{"compound": "In3GaTeSe3", "space_group": "Cm", "method": "HSEsol", "calculated E_g [eV]": 0.89}
{"compound": "NiSe", "space_group": "P4/nmm, no. 129", "method": "PBE+D3(BJ)", "calculated E_g [eV]": 0.00}
{"compound": "Co2Ni2Cu (10-11)", "space_group": "R-3m, no. 166", "system": "6.4-Å-thick slab", "method": "DFT-PBEsol", "calculated E_g [eV]": 0.00}
{"compound": "YSe", "space_group": "Immm, no. 71", "method": "DFT-PBE", "calculated E_g [eV]": 0.00, "measured": "YSe (Fm-3m): band gap 0 eV (a metal, no gap)"}
{"compound": "MgZnO2", "space_group": "R-3m", "system": "(11-20) surface, 7.5 Å film", "method": "HSE06@PBE", "calculated E_g [eV]": 2.62, "measured": "Mg0.5Zn0.5O (alloy): band gap 4.5 eV (film)"}
{"compound": "TaNb5O15", "space_group": "P1", "method": "DFT-PBEsol", "calculated E_g [eV]": 2.69}
{"compound": "Ge2Sb2Se5", "space_group": "P-3m1, no. 164", "system": "isolated sheet, 2 layers thick", "method": "LDA (VWN)", "calculated E_g [eV]": 0.26}
{"compound": "Y2Ga2AlInN6", "space_group": "P1, no. 1", "method": "HSE06@PBE", "calculated E_g [eV]": 3.53}